Task: estimate the LDA on rescaled PBEsol geometries result for the (113) surface of NiSi2 (fluorite structure, unreconstructed, terrace ending in a whole Si-Ni-Si layer, vicinal to (111), second lowest-energy edge termination in PBEsol at midway chemical potentials, whose least coordinated atom is Si with 5 neighbours, with 1 more Si atom per period than the crystal and its terraces would have) (remark: not checked against measurements).
Answer: surface energy σ (chemical potentials midway between the pure elements' limits) 1.81 J/m²

Q: What does PBEsol give for lanthanum-doped wurtzite Al0.83Sc0.17N (12.5% of cation sites) (fully relaxed, one Al34Sc8La6N48 SQS, uniform switching through the layered hexagonal (P6_3/mmc) structure) (remark: not checked against measurements)?
A: The polarization switching barrier is 152.7 meV per formula unit, the total energy change on polarization reversal with the dopant configuration frozen is 3.0 meV per formula unit and the P_s along c (ΔP/2) is 111.1 μC cm⁻².

Q: What does ωB97X-D3(BJ) give for gaseous As(NMe2)⁺ (doublet, cation of: (dimethylamido)arsenic)?
A: The zero-point energy E_ZP is 2.265 eV.

Q: What does r²SCAN give for substitutional Si on Al sites at the (112)[1-10] symmetric tilt grain boundary of θ-phase CuAl2 (lowest-energy site, one solute atom per 0.83 nm²)?
A: The r_min(Si–Cu) measured from the solute is 2.36 Å, the r_min(Si–Al) measured from the solute is 2.55 Å and the Voronoi polyhedral volume of the Si solute atom is 14.5 Å3.

Q: What does r2SCAN+rVV10 give for a freestanding (112)-oriented tetragonal ZrO2 (P42/nmc) thin film with a thickness of 8 cation layers (hkl in the 3.6 × 3.6 × 5.2 Å cell setting, 3 HF/37 Å² adsorbed on each face) (remark: the same calculation in HSE06 missed its lab check; it may have no barrier to the lower form; sensitive to the arrangement of H; only metastable; the k-mesh can miss a band edge)?
A: The mean bulk-based ionization potential (IP) of the top and bottom surfaces is 7.99 eV.

Q: What does PBE0-D3(BJ)//ωB97X-D3(BJ) give for the gas-phase ion-pair formation e⁻ + SiF2(SMe) → SiF(SMe)⁺ + F⁻ + e⁻ (remark: not checked against measurements)?
A: The 0 K thermochemical threshold energy is 10.27 eV.

Task: estimate the harmonic transition-state theory on r2SCAN+rVV10//rev-vdW-DF2 result for the Al(CH3)2BrCl + TaBr4 → Ta(CH3)Br4 + Al(CH3)BrCl reaction with all species adsorbed on Al-terminated Al3Ta(110) (remark: the same calculation in rev-vdW-DF2 missed its lab check on barriers; only an estimate, as no saddle converged).
Answer: log10 of the site-normalized forward rate constant in s⁻¹ at unit coverages, 200 °C -8.2, log10 of the site-normalized forward rate constant in s⁻¹ at unit coverages, 300 °C -4.6, log10 of the site-normalized forward rate constant in s⁻¹ at unit coverages, 400 °C -2.2 and base-10 logarithm of the per-site reverse rate constant in s⁻¹ at 300 °C and unit coverages -1.9

Task: estimate the r2SCAN+rVV10 result for TiO2 in its rutile form ((100) film at +1% biaxial strain, space group C2/m, the ideal rutile cell's axes) (remark: this method missed its lab check; functionals disagree on whether it's polar; its symmetry isn't settled; r2SCAN+rVV10 missed a lab check of how strain shifts anatase's soft mode; undoped rutile TiO2 comes out much too soft).
Answer: frequency of the a-polarised soft phonon 103 cm^-1, soft TO mode frequency for E ∥ b 76 cm^-1, soft-mode frequency (E ∥ c) 62 cm^-1, relative weight of the soft mode in the phonon part of the permittivity (E ∥ a) 0.99, ratio of the soft-mode dielectric strength to the ionic permittivity along b 0.19 and relative contribution of the soft mode to the lattice dielectric constant along c 1